DFT results

Within r2SCAN, La4Mg5Co2 [P2/m] is found to have an imaginary part of the dielectric constant due to interband transitions at 3 eV of 9.7 and an imaginary part of the dielectric constant due to interband transitions at 5 eV of 4.0.
orthorhombic Ca4Zn3Si [Pmm2, no. 25] was studied in r2SCAN, where its number of electrons in occupied 3d states per Zn atom equals 10, its occupied Zn 3d band center relative to the Fermi level equals -7.31 eV, its number of electrons in occupied 3p states per Si atom equals 4.3 and its occupied Si 3p band center relative to the Fermi level equals -1.66 eV.
Bi2(SO4)3 [R-3] was studied in r2SCAN, where its r2SCAN Eg w/o SOC equals 5.05 eV.
Within HSE06, tetragonal LaTeCl [P4/nmm, no. 129] is found to have a calculated E_gap of 1.20 eV.
monoclinic Hg2W2O7 [P2/c, no. 13] was studied in r2SCAN, where its E_hull equals 0.0 meV atom⁻¹, its atomization energy per atom equals 5.13 eV atom⁻¹, its volumetric mass density equals 8.78 g cm⁻³ and its ΔEf with SOC equals -1.779 eV atom⁻¹.
tetragonal CaCu2Si2 [I4/mmm, no. 139] was studied in r2SCAN, where its magnitude of e²qQ/h at the Cu site equals 1.69 MHz, its highest NQR transition frequency for Cu equals 0.846 MHz, its zz component of the Si electric-field-gradient tensor in its principal axis system equals 0.87 ×10²¹ V/m² and its Si quadrupolar asymmetry parameter ηQ equals 0.00.
Within r2SCAN, tetragonal V2AuAl [P4/mmm, no. 123] is found to have an imaginary part of the dielectric constant due to interband transitions at 3 eV of 20 and an imaginary part of the dielectric constant due to interband transitions at 5 eV of 7.4.
orthorhombic FrYCuS3 [Cmcm, no. 63] was studied in r2SCAN+rVV10, where its density of electronic states at εF equals 0.36 per eV per atom.